Computed values

r2SCAN meta-GGA gives Zr3Ti3Si2P (P-62m) an electronic density of states near the Fermi level (within about 0.2 eV) of 0.352 states/eV per atom. DFT-LDA predicts that Hg2BrI (P42cm) (remark: doubtful: it includes the strain energy of another functional's geometry) has a formation energy of -0.16 eV atom⁻¹. PET-OMat-S (machine-learned potential) gives B4Al2PSb5 (P3m1) a G_H of 50.70 GPa, a VRH Young's modulus of 125.5 GPa, a C11 of 144.1 GPa, a C12 of 39.79 GPa, a C13 of 40.66 GPa and a C33 of 195.3 GPa. PET-OMat-S (machine-learned potential) predicts that Cu2MgSiTe4 (I-42m) has a formation energy of -0.28 eV atom⁻¹.